Formula & Symmetry & Case & Theory & Work function [eV] & expt. \\
\hline
SrZn11(210) & I41/amd & - & DFT-r2SCAN & 3.84 & - \\
Ti2Os4SnGe(113) & P4/mmm & - & DFT-r2SCAN & 4.29 & - \\
CrSi2(103) & I4/mmm & no spin & DFT-r2SCAN & 4.60 & CrSi2 (C40, P6222): work function = 3.9 eV \\
Ba2PdSn(001) & P21/m & - & DFT-r2SCAN & 1.72 & - \\
Sc2Os(211) & I4/mcm & - & DFT-r2SCAN & 3.59 & - \\
RhIrCu2(104) & P4/nmm & - & DFT-r2SCAN & 5.08 & - \\
Ba2AgO3(001) & Immm & - & r²SCAN+rVV10 & 2.21 & - \\
CaCoB2(101) & Pnma & - & DFT-r2SCAN & 2.19 & - \\
Ca2Sc2InO2(110) & I4/mmm & - & DFT-r2SCAN & 2.65 & - \\
Ba2IrTaO6(210) & Fm-3m & - & DFT-PBEsol & 3.11 & - \\
Rh2ZnTe(110) & Fm-3m & - & r²SCAN+rVV10 & 4.59 & - \\
Zr4MoC4N(10-12) & P63/mmc & - & DFT-r2SCAN & 3.65 & - \\